Calculated properties

When a V_N-S_N pair in 2H-aluminum nitride (charge +1, spin 1/2, about C1 symmetry, nucleus: Al with 4 N at 1.88 to 1.89 Å, 6.02 Å from the atom with the most spin) is calculated with DD-PBE0 on HSE06 geometries, the ²⁷Al quadrupolar coupling constant is 2.30 MHz and the spin-up minus spin-down electron count in the atom's Voronoi cell is 0.007 electrons.
We ran HSE on a Ge dangling bond (backed by two Si and one Ge) with added O near the interface of SiO2 on relaxed Si0.5Ge0.5(001) (0.9 Å into the Si0.5Ge0.5 from interface 1) (remark: one site in one model; the passivant also bonds to other atoms; its rebonding leaves an atom further out short of a bond) and found that its net magnetic moment (spin only) in charge state +1 is 0.00 μB, its O–Si bond length, the shortest bond of the O atom, in charge state +1 is 1.623 Å and its Q(O) from IAO analysis, charge state +1 is -0.84 e.
When a V_O-La_Al pair in sapphire (alumina) (in its lowest form at each charge) is calculated with HSE (remark: not checked against measurements), the relaxation volume ΔV_rel of the +2 charge state, Fermi energy at the valence band edge is 15.6 Å3, the trace of the relaxation volume tensor for q = +2, EF at the CBM is 32.0 Å3, the dΔE_f/dε for (001) in-plane biaxial strain (positive in tension), q = +2, εF = 0 at the VBM is -116 meV/%, the strain sensitivity of the defect formation energy under [100] uniaxial tensile stress, signed minimum over orientations (q = +2, Fermi level at VBM) is -62 meV/% and the max. dE_f/dε over orientations (uniaxial stress ∥ [100], tensile ε > 0, q = +2, EF = E_VBM) is -13 meV/%.
We ran rev-vdW-DF2 on SiH4* on CH3-precovered Si-terminated t-WSi2(112) (4.8 CH3 per nm²) (1.24 nm² cell) (remark: this method missed its lab check on clean surfaces) and found that its adsorption energy (negative values indicate binding) is -0.17 eV and its adsorption energy relative to that on the clean surface (positive = destabilized) is 0.06 eV.
We ran optB88-vdW//rev-vdW-DF2 on the reaction Ru(C6H6)(chd)* → Ru(cyclo[CCHCHCHCHCH])(chd)* + H* on Al-terminated RuAl(100) precovered with 22.3 Ru per nm² (1.61 nm² cell, chd: 1,3-cyclohexadiene) (remark: the same calculation in rev-vdW-DF2 missed its lab check on clean surfaces' barriers; the surface itself rearranges; an adsorbate's ring lies on the surface, and has nearly left its metal; it may split as it lands; the barrier may be far too high, as the path may not begin at the reactant's lowest pose; the program warned about an electronic state; the search may have missed a lower arrangement of the layer; a lower path, on which other bonds change too, may exist; the barrier may be too low, as DFT didn't follow the whole path) and found that its activation barrier relative to the adsorbed reactant is 1.54 eV.
When a surface N atom (bonded to H and 3 Ga; level with the adsorbate-free surface's top heavy atom) beside the adsorbed product of the step N2H4 → NHNH2* + H* (N2H4 dissociates at a bond to H) on bare GaN (10-10) substrate (coverage 1.01 per nm²) is calculated with HSE06 ΔSCF on r2SCAN+rVV10 geometries (remark: its lab check passed, but had no case like this; the product may have lower forms), the binding energy Eb of the nitrogen 1s level with respect to the vacuum level of the surface without adsorbates (calibrated to one measured line) is 402.69 eV and the N 1s binding energy shift relative to the substrate peak is 0.90 eV.
When Au on Ti's site in rutile TiO2 [P42/mnm] (net spin 1 μB at charge -2 and 0 μB at charge -3, in a metastable form at charge -2) is calculated with r²SCAN (remark: other motions may carry the capture; the carrier changes its orbital on the way; depends on the cell's size; the host also self-traps holes; a lower state was found; such barriers missed their lab check, and real ones can be far lower), the Marcus barrier height for hole trapping at the defect with charge -3 is 0.58 eV.
When the reaction Al(C2H5)3* → Al(C2H5)2* + C2H5* on Al/Sc-terminated Al3Sc(111) precovered with 6.9 Cl per nm² (1.16 nm² cell) is calculated with rev-vdW-DF2 (remark: this method missed its lab check on clean surfaces' barriers; the layer rearranges into a higher form than its reference, and a lower one may exist), the activation barrier relative to the adsorbed reactant is 0.38 eV.